Calculated properties

formula  symmetry  case  functional  remark  result
B2 TiRu  -  (110) plane strained biaxially by -1.6%  GGA-PBE  -  DOS within ~0.2 eV of EF 0.273 states/eV per atom; average Fermi velocity 6.484 10⁵ m/s; E(ε) − E(0) 9.254 meV atom⁻¹; mean in-plane normal stress in the tension-positive convention -6.494 GPa
FeCoPtNi  Pmmm  +5.4% shear strain between [001] and [010]  SCAN  -  DOS within ~0.2 eV of EF 0.400 states/eV per atom; average Fermi velocity 5.459 10⁵ m/s; near-EF spin polarization -29.35 %; largest local magnetic moment (spin contribution) 3.159 Bohr magnetons
trigonal Co2ZrSi6  P-3m1  (11-20) plane strained biaxially by -1%  GGA-PBE  -  DOS within ~0.2 eV of EF 0.315 states/eV per atom; E(ε) − E(0) 2.501 meV atom⁻¹; mean in-plane normal stress in the tension-positive convention -2.682 GPa
trigonal CaV2As2  P-3m1  +1.5% biaxial strain parallel to (0001), zero out-of-plane strain  GGA-PBE  -  DOS within ~0.2 eV of EF 0.506 states/eV per atom; E(ε) − E(0) 5.545 meV atom⁻¹; mean in-plane normal stress in the tension-positive convention 3.006 GPa
trigonal W2MoCrN4  P-3m1  -0.75% [11-20] uniaxial strain  WC  doubtful  DOS within ~0.2 eV of EF 0.450 states/eV per atom
cubic AgGa  Pm-3m  -  r2SCAN+D3(BJ)  -  DOS within ~0.2 eV of EF 0.346 states/eV per atom
monoclinic Na2CoRuO4  C2/m  (100) plane strained biaxially by +1.6%  GGA-PBE  -  DOS within ~0.2 eV of EF 0.634 states/eV per atom; near-EF spin polarization -75.15 %; largest local magnetic moment (spin contribution) 2.566 Bohr magnetons; E(ε) − E(0) 3.979 meV atom⁻¹; mean in-plane normal stress in the tension-positive convention 3.327 GPa
RuWNiAl  F-43m  -  GGA-PBE  -  DOS within ~0.2 eV of EF 0.764 states/eV per atom; average Fermi velocity 2.879 10⁵ m/s